DFT results

r2SCAN predicts that ZnMnRbH₆ (P6̄m2, #187) has a magnetic moment per atom of 0.00 μB per atom.
r2SCAN gives Cu₄MnHf (F4̄3m, #216) a magnetic moment per atom of 0.67 μB per atom.
r²SCAN+U predicts that Mn₃Rb₄F₁₀ (I4/mmm, #139) has an atomic volume of 16.3 Å³/atom.
r2SCAN predicts that GaCmO₃ (Pnma, #62) has a ΔH_f of -2.83 eV atom⁻¹.
r2SCAN predicts that ordered LaPdSb₀.₅P₀.₅ (P6̄m2, #187) has a ΔH_f of -1.31 eV atom⁻¹.
r²SCAN+rVV10 gives C₁₂H₁₀N₆ (P1̄, #2) an average Bader charge of C of 0.36 e, an average Bader charge of H of 0.16 e and an average Bader charge of N of -0.98 e.
r2SCAN predicts that Al₂AgLi₂ (R3̄m, #166) has an optical reflectivity R at 450 nm of 56 %, an optical reflectivity R at 550 nm of 57 %, an optical reflectivity R at 633 nm of 55 % and an optical reflectivity R at 650 nm of 54 %.
r2SCAN gives ordered Hf₀.₅Zr₀.₅N (P6₃/mmc, #194) a bare plasma frequency ω_pl of 1.74 eV, a root-mean-square Fermi velocity of 4.77 ×10⁵ m/s, a λ × ρ_0 of 83.8 ×10⁻¹⁶ Ω m², a smallest principal plasma frequency of 1.36 eV, a Drude plasma energy (maximum over directions) of 2.31 eV and a ρλ product along the best axis of 55.6 ×10⁻¹⁶ Ω m².